PBEsol run on nickel oxide, 2D sheet finished: magnetic moment = 0.55 μB per atom
LDA run on TaMn2 Laves phase finished: magnetic moment = 0.00 μB per atom
PBE run on Fe2PtPd [Pmm2] finished: magnetic moment = 1.59 μB per atom
PBEsol run on KRbMn2F6 [Fm-3m], +2.25% biaxial strain in the (001) plane finished: magnetic moment = 0.00 μB per atom
PBEsol run on CdMnSe2 [Cm], +1.5% uniaxial strain along [001] finished: magnetic moment = 0.00 μB per atom
LDA run on AgCuMn2As2 [Pm], +1.5% uniaxial strain along [100], other dimensions held finished: magnetic moment = 0.00 μB per atom
PBE run on NdFe2Sb2 [I4/mmm] finished: magnetic moment = 1.73 μB per atom
PBEsol run on V2MoReSeS7, 2D sheet, on the lattice of W2MoReSeS7 finished: magnetic moment = 0.08 μB per atom